Calculations on a surface O atom (bonded to Si, and to Hf of the adsorbate; 0.3 Å below the adsorbate-free surface's top heavy atom) beside the adsorbed product of the step O-Hf(NEt2)3* + H2S → O-Hf(NEt2)2(SH)* + HNEt2 (earlier: Hf(NEt2)4 binds at O-H and loses NEt2 as HNEt2) on α-cristobalite SiO2(101) surface with 4.9 single silanol groups per nm² (adsorption density 0.61 nm⁻²) with r²SCAN ΔSCF on r²SCAN+rVV10 geometries (remark: its lab check passed, but had no case like this; the product may have lower forms) yield a binding energy Eb of the oxygen 1s level with respect to the vacuum level of the surface without adsorbates (calibrated to one measured line) of 536.37 eV, an O 1s chemical shift referenced to the substrate's own O 1s line of -1.60 eV, an initial-state term of ΔEB(O 1s) relative to the substrate line of -0.89 eV and an O 1s core-level shift from the substrate line (final-state part only) of -0.71 eV.
With ωB97M-V/SMD//B3LYP-D4, we obtain for the aqueous cleavage of the Si-O bond of Si(OSiH3)2(O⁻)-OSiH3 (a cluster model of SiO2 in an alkali) by water (helped by H3PO4) (plus 3 explicit H2O, etchant conc. 1 M, proceeding associatively) (remark: this method missed its lab check) an E_elec(RC) rel. to isolated reactants of -116.8 kJ mol⁻¹, an electronic energy change from the separated reactants to the first transition state (forming the Si-O bond) of -85.5 kJ mol⁻¹, a relative electronic energy of the first intermediate (adduct, separated reactants = 0) of -78.2 kJ mol⁻¹, an Eel(TS2, H transfer) − Eel(separated reactants) of -68.8 kJ mol⁻¹, a ΔE_elec of INT2 (adduct) vs. separated reactants of -80.0 kJ mol⁻¹ and a ΔE(TS3, H transfer) relative to isolated reactants of -71.0 kJ mol⁻¹.
With ωB97M-V/SMD//B3LYP-D4, we obtain for the aqueous cleavage of the Si-P bond of SiH2(OH)-PH2 (a cluster model of phosphorus-doped silicon) by OH⁻ with N(CH3)4⁺ (microsolvated by 3 additional H2O, c(preassociated etchant) = 1 mol/L, associative path) (remark: this method missed its lab check) an electronic energy of the post-reactive complex measured from the reactants at infinite separation of -139.6 kJ mol⁻¹.
Calculations on a random distribution of Ge on the W sublattice of W in Im-3m, No. 229 (3.0 defects per 100 lattice sites) with DFT (PBEsol) yield a shortest Ge–Ge distance of 2.88 angstrom, a shortest Ge–W distance of 2.67 angstrom and a shortest W–W distance of 2.67 angstrom.
Calculations on a C atom (bonded to 3 H and C; C-C 1.52 Å) of intact adsorbed Ru(EtCp)2 on uncovered (110) face of molybdenum (adsorption density 0.89 nm⁻²) with PBEsol ΔSCF on r²SCAN+rVV10 geometries (remark: not checked against measurements; partly dissociated, with a bond stretched by over 18%) yield a core-level C 1s binding-energy shift (relative to C bonded to 3 H and C in gaseous Ru(EtCp)2, after adding the adsorbate-free surface's work function) of -0.70 eV.
With r²SCAN+rVV10, we obtain for antipolar orthorhombic (Pbca) HfO2 with Y on 12.5% of the cation sites and compensating vacancies on 3.12% of the O sites, with the dopants clustered on neighbouring sites (fully relaxed Hf28Y4O62 supercell) an effective coordination number (ECN) of Y of 6.4, a mean bond length at Y sites of 2.271 angstrom, an effective coordination number (ECN) of Hf of 6.5, a mean bond length at Hf sites of 2.123 angstrom, an effective coordination number (ECN) of O of 3.4 and a mean bond length at O sites of 2.134 angstrom.
With HSE06+D3(BJ), we obtain for a near-interface hydrogen interstitial in a-Al2O3/ML-WSe2 (0.4 Å deep on the ML WSe2 side of interface 2, +1 charge state bonded to 1 O, -1 charge state bonded to 2 Al) (remark: one site in one model; one charge is only metastable; its depth differs with its charge; this method missed its lab check; includes rebonding) a vertical transition level εv(0 → +1) above the monolayer WSe2 valence band maximum of 0.19 eV, a lattice relaxation energy following the vertical 0 → +1 transition of 2.35 eV and a configuration-coordinate difference ΔQ between the +1 and 0 charge states of 6.4 amu^½ Å.
Calculations on In on Hf's site next to N on O's site in monoclinic HfO2 in P21/c (charge +3, spin 1/2, on the O site with 3 Hf at a mean 2.08 Å, about C1 symmetry) with DD-PBE0 on HSE06 geometries yield a combined contribution of all hafnium atoms to the net spin magnetisation of 0.02 electrons, a combined contribution of all indium atoms to the net spin magnetisation of 0.00 electrons, a combined contribution of all nitrogen atoms to the net spin magnetisation of 0.65 electrons and a combined contribution of all oxygen atoms to the net spin magnetisation of 0.33 electrons.